According to DFT (LDA), Ga substituting for Sn (site 3 of 3) in Pb5Sn3S4Se4 (space group Pmm2) (1 in 6) (remark: doubtful: it includes the strain energy of another functional's geometry) has a substitution energy E_sub of 0.24 eV.
According to DFT-r2SCAN, the (001) facet of HfBaSe₃ (space group Cmcm) (10.4 Å slab) has a surface energy σ of 0.39 J m⁻².
At the DFT-r2SCAN level, Bi₂Au₃Cd₅Pd₈ (space group Cm) shows a DOS near E_F (about ±0.4 eV) of 0.369 states/eV per atom and an E_mix (ref. Pd₄Au₄Bi and Pd₄Cd₄Bi, both I4/mmm) of -43.01 meV atom⁻¹.
According to vdW-DF-C09, AgNiCo₂ (space group I4/mmm) has a DOS near E_F (about ±0.4 eV) of 1.332 states/eV per atom, a DOS spin polarization near E_F of -74.15 % and a maximum spin magnetic moment on a single atom of 1.696 Bohr magnetons.
At the DFT-r2SCAN level, AlRu₂Ce₂ (space group Cmce) shows a formation enthalpy of -0.53 eV/atom.
At the DFT-HSE06 level, N substituting for O in SrZnO2 (space group P3121) (1 in 18) shows a substitution energy E_sub of 5.04 eV.
According to DFT-HSE06, the (010) facet of Nb₂Mg₂O₇ (space group C2/m) (8.7 Å slab) has a surface energy σ of 0.68 J m⁻².
At the DFT-r2SCAN level, the (10-10) surface of Ti5Ni7 (space group P-3m1) (8.2 Å film) shows a surface energy σ of 2.30 J m⁻².
According to DFT-PBEsol, Si substituting for As in K2Ca2PAs (space group P4mm) (1 in 4) (remark: doubtful) has a theoretical max. energy gap near E_F of 1.014 eV and a theoretical ε(lowest unoccupied) − ε(highest occupied) of 0.000 eV.
At the DFT-r2SCAN level, a Hf-for-Zr substitution (Hf_Zr) (site 3 of 5) in Zn₃Zr₁₂Sc (space group P4/mmm) (on 1 of 24 sublattice sites) shows a DOS near E_F (about ±0.4 eV) of 1.000 states/eV per atom.
At the DFT (LDA) level, the (110) facet of gamma-FeSi₂ (5.7 Å slab) shows a DOS near E_F (about ±0.2 eV) of 0.681 states/eV per atom.
According to optB88-vdW, the (110) surface of HfAuCuIn (space group F-43m) (4.6 Å film) has a work function φ of 4.51 eV.
According to DFT-HSE06, the (0001) facet of Ni₉Ti₂Zr (space group R3̄m) (6.2 Å slab) has a work function φ of 4.87 eV.
According to DFT-HSE06, a P-for-Sb substitution (P_Sb) in Au₃La₃Sb₄ (space group I4̄3d) (on 1 of 16 sublattice sites) has a cell length a of 10.14 Å, a ⟨d_NN⟩ (dopant site, 3-fold coordination) of 2.689 Å and a lattice volume change on a per-atom basis of -0.920 %.
According to r2SCAN+SOC, the (100) facet of Pt₄Mo (space group I4/m) (15.5 Å slab) (remark: doubtful: it includes the strain energy of another functional's geometry) has a surface energy σ of 2.65 J m⁻².
At the LAK level, a Hg-for-In substitution (Hg_In) in InNaSe₂ (space group R3̄m) (on 1 of 7 sublattice sites) (remark: doubtful: it includes the strain energy of another functional's geometry) shows a substitution energy E_sub of 3.00 eV.
According to rVV10, a 2D slab of Ta₂CSb₂ (space group R3̄m) (number of layers: 1) has a formation enthalpy of -0.19 eV/atom.
At the SevenNet-0 (machine-learned potential) level, RuCoCr₆ (space group Pm3̄) shows an E_mix (ref. Cr₃Ru and Cr₃Co, both Pm3̄n) of 0.366 meV atom⁻¹.
At the revTPSS level, a neutral B vacancy (V_B) (site 5 of 5) in AlB₅P₅As (space group Pm) (24 atoms per supercell) shows a theoretical ε(lowest unoccupied) − ε(highest occupied) of 0.000 eV.
At the MACE-MPA-0 (machine-learned potential) level, the (101) facet of W₄VSi₃ (space group I4/mcm) (6.4 Å slab) shows a surface energy σ of 2.34 J m⁻².
At the DFT (LDA) level, the (010) facet of BiSnCuTe₃ (space group P2₁/m) (4.2 Å slab) shows an IP of 5.02 eV.
At the DFT-HSE06 level, ordered CdS₀.₇₅Te₀.₂₅ (space group P4̄m2) shows a theoretical max. energy gap near E_F of 1.380 eV and a theoretical ε(lowest unoccupied) − ε(highest occupied) of 1.380 eV.
According to r2SCAN+SOC, the (110) facet of Pt₅V₄Ti (space group P4/mmm) (7.6 Å slab) has a work function φ of 4.66 eV.
According to SOGGA, Pb substituting for Sn in Au2Cu2Sn (space group P4/mbm) (1 in 6) has a DOS near E_F (about ±0.4 eV) of 0.273 states/eV per atom.